aqueous [HfCl3(H2O)4]⁺, pentagonal bipyramidal, singlet by ωB97M-V/SMD//B3LYP-D4 with no outer waters → orbital energy of the HOMO -10.616 eV, LUMO energy (may be a diffuse state) 0.376 eV, implicit-solvent free energy of solvation -393.2 kJ mol⁻¹, dipole moment relative to the centre of mass 11.66 D
bare β-Ga2O3(010), reaction GaCl3(PEt3)2* + 3 H* (on O) → Ga vacancy holding 3 H + GaCl3(PEt3)2(g) at a top Ga atom (originally bonded to 3 O), 1.37 nm² cell by ωB97M-V//r²SCAN+rVV10 (remark: not checked against measurements; a state may be metastable; crowded by its periodic images; the surface is metastable, as it has a lower form) → etch product desorption energy 3.16 eV
bare Ge(100), with buckled dimers (p(2×2)), S atom (bonded to H and C, and to Ge of the surface) of intact adsorbed BuSH, coverage 0.78 per nm² by HSE06 ΔSCF on r²SCAN+rVV10 geometries (remark: its lab check passed, but had no case like this; less sure, as electrons probably drifted into a level that the hole pulls down) → S 2p3/2 binding energy (referenced to the vacuum level of the adsorbate-free surface, calibrated to one measured line) 169.01 eV
bare Mo(110), C atom (bonded to 3 H and C; one of 3 alike) of intact adsorbed tBuCOOH, coverage 0.89 per nm² by RPBE ΔSCF on r²SCAN+rVV10 geometries (remark: not checked against measurements) → core-level C 1s binding-energy shift (relative to C bonded to 3 H and C in gaseous tBuCOOH, a mean over 3 such atoms, after adding the adsorbate-free surface's work function) -1.54 eV